DFT results

* O interstitial at the Σ5 (210)[001] symmetric tilt GB of CsCl-structured NiAl, GB solute coverage = 1.36 atoms nm⁻²: RPBE (remark: not checked against measurements) E_seg at the most stable site vs. the same site type in bulk NiAl (negative if bound) -2.01 eV